According to PBEsol on r2SCAN geometries, Fe solute in W in Pm-3n (remark: the same calculation in r2SCAN missed its lab check) has an equilibrium activation energy of diffusion as an interstitial, from its most stable site of 4.94 eV.

At the r²SCAN level, dissolved Pd in ZrSi2 in Cmcm (rich limits set by the pure elements or spontaneous vacancies, ignoring other compounds) (remark: not checked against measurements) shows an equilibrium activation energy of diffusion as an interstitial, from its most stable site (Zr-rich) of 3.66 eV and an equilibrium activation energy of diffusion as an interstitial, from its most stable site (Si-rich) of 2.87 eV.

According to PBEsol on r2SCAN geometries, Ga solute in Ni₃Si in Pm-3m (element-rich limits at μi = μi(pure element) or where a vacancy formation energy reaches zero, other compounds neglected) (remark: not checked against measurements) has an equilibrium activation energy of diffusion as an interstitial, from its most stable site (Ni-rich) of 5.74 eV and an equilibrium activation energy of diffusion as an interstitial, from its most stable site (Si-rich) of 4.94 eV.

At the r²SCAN level, dissolved Na in RhSi in Pnma (rich limits set by the pure elements or spontaneous vacancies, ignoring other compounds) (remark: not checked against measurements) shows an equilibrium activation energy of diffusion as an interstitial, from its most stable site (Rh-rich) of 3.98 eV and an equilibrium activation energy of diffusion as an interstitial, from its most stable site (Si-rich) of 3.59 eV.

According to RPBE on r2SCAN geometries, dissolved Sb in WN in Pm-3m (rich limits set by the pure elements or spontaneous vacancies, ignoring other compounds) (remark: not checked against measurements) has an equilibrium activation energy of diffusion as an interstitial, from its most stable site (W-rich) of 5.10 eV and an equilibrium activation energy of diffusion as an interstitial, from its most stable site (N-rich) of 5.58 eV.

According to PBEsol on r2SCAN geometries, Be solute in Nb in Im-3m (remark: the same calculation in r2SCAN missed its lab check) has an equilibrium activation energy of diffusion as an interstitial, from its most stable site of 1.84 eV.

At the RPBE on r2SCAN geometries level, Co solute in RuSi in Pm-3m (element-rich limits at μi = μi(pure element) or where a vacancy formation energy reaches zero, other compounds neglected) (remark: not checked against measurements; a structure wasn't relaxed in its final electronic state) shows an equilibrium activation energy of diffusion as an interstitial, from its most stable site (Ru-rich) of 5.31 eV and an equilibrium activation energy of diffusion as an interstitial, from its most stable site (Si-rich) of 5.78 eV.

According to PBEsol on r2SCAN geometries, Pd solute in CoSi₂ in Fm-3m (element-rich limits at μi = μi(pure element) or where a vacancy formation energy reaches zero, other compounds neglected) (remark: not checked against measurements; this route is in doubt) has an equilibrium activation energy of diffusion as an interstitial, from its most stable site (Co-rich) of 2.86 eV and an equilibrium activation energy of diffusion as an interstitial, from its most stable site (Si-rich) of 3.67 eV.

At the PBEsol on r2SCAN geometries level, Sb solute in Ta₂N in P-31m (element-rich limits at μi = μi(pure element) or where a vacancy formation energy reaches zero, other compounds neglected) (remark: not checked against measurements) shows an equilibrium activation energy of diffusion as an interstitial, from its most stable site (Ta-rich) of 5.86 eV and an equilibrium activation energy of diffusion as an interstitial, from its most stable site (N-rich) of 7.44 eV.

According to r²SCAN, Cd solute in HfC in Fm-3m (element-rich limits at μi = μi(pure element) or where a vacancy formation energy reaches zero, other compounds neglected) (remark: not checked against measurements) has an equilibrium activation energy of diffusion as an interstitial, from its most stable site (Hf-rich) of 7.41 eV and an equilibrium activation energy of diffusion as an interstitial, from its most stable site (C-rich) of 7.09 eV.

According to optB86b-vdW on r2SCAN geometries, Co solute in IrSi in Pnma (element-rich limits at μi = μi(pure element) or where a vacancy formation energy reaches zero, other compounds neglected) (remark: not checked against measurements) has an equilibrium activation energy of diffusion as an interstitial, from its most stable site (Ir-rich) of 2.73 eV and an equilibrium activation energy of diffusion as an interstitial, from its most stable site (Si-rich) of 4.03 eV.

At the optB86b-vdW on r2SCAN geometries level, dissolved Cr in ZrB2 in P6/mmm (rich limits set by the pure elements or spontaneous vacancies, ignoring other compounds) (remark: not checked against measurements; may not be converged with the cell's size; this route is in doubt) shows an equilibrium activation energy of diffusion as an interstitial, from its most stable site (Zr-rich) of 6.85 eV and an equilibrium activation energy of diffusion as an interstitial, from its most stable site (B-rich) of 10.01 eV.